{"formula": "CCCH(O)O(ads) → CCCHO(ads) + O(ads) on the Mo(321) surface", "xc": "RPBE//rev-vdW-DF2", "forward activation barrier from the adsorbed reactant [eV]": 0.07}
{"formula": "non-crystalline SiO2 with 4.1 surface OH groups per square nanometer", "case": "reaction O-[C2H6ClSi]* + HfCl4 → O-HfCl3* + [C2H6ClSi]Cl at a full inhibitor layer of dichlorodimethylsilane (bound by SiMe2Cl2 + H* → SiC2H6Cl* + HCl; 2.8 per nm²), less one molecule per cell,, lateral cell area 1.45 nm², under 10 Pa of gas", "xc": "transition-state theory on r²SCAN+rVV10", "remark": "not checked against measurements; one patch of a glass that a learned potential made; the slab has a lower form; with estimated vibrations", "log10(A / s⁻¹) for the reaction from the adsorbed state at 250 °C": 13.1, "log10[k(250 °C)/s⁻¹] for the adsorbed precursor state reacting": -8.3}